Simulation summary

Task: estimate the DFT (LDA) result for Pt2Ni3CuAl6 (Amm2, no. 38) (remark: doubtful: it includes the strain energy of another functional's geometry).
Answer: formation enthalpy -0.73 eV per atom

Q: What does DFT-PBEsol give for Ti5C4N (Immm)?
A: The formation enthalpy is -1.15 eV per atom.

Q: What does DFT-HSE06 give for Ta3MoW2C3 (P3m1)?
A: The formation enthalpy is -0.43 eV per atom.

Q: What does DFT (LDA) give for Cs2BiSbO4 (C2)?
A: The formation enthalpy is -1.49 eV per atom.

Q: What does AM05 give for WPt6Sn (P4/mmm, no. 123) (remark: doubtful: it includes the strain energy of another functional's geometry)?
A: The formation enthalpy is -0.26 eV per atom.

Q: What does DFT-HSE06 give for Co2Cu3Fe3 (Pm, no. 6) (remark: doubtful: it includes the strain energy of another functional's geometry)?
A: The formation enthalpy is 0.08 eV per atom.

In experiments on USb (Fm-3m), the formation enthalpy is -138.5 kJ/mol, or -0.7177 eV/atom (298.15 K, direct reaction calorimetry).
Task: estimate the MS0 result for USb (P63/mmc, no. 194) (started as NiAs type).
Answer: formation enthalpy 0.15 eV per atom

Task: estimate the DFT (LDA) result for LiAuSe (Cmcm, no. 63) (remark: doubtful: it relaxed to a cell whose proportions differ from the given one's by over 8%).
Answer: formation enthalpy -0.55 eV per atom

Task: estimate the PET-OMat-S (machine-learned potential) result for Y4GaInN6 (C2/m, no. 12).
Answer: formation enthalpy -1.09 eV per atom

Q: What does DFT-r2SCAN give for TaNb2Mn3 (I4/mmm)?
A: The formation enthalpy is -0.04 eV per atom.

Q: What does DFT-PBEsol give for BaCaCu4O6 (Pmm2)?
A: The formation enthalpy is -1.37 eV per atom.

Task: estimate the DFT-r2SCAN result for Au2PSe (R-3m).
Answer: formation enthalpy 0.13 eV per atom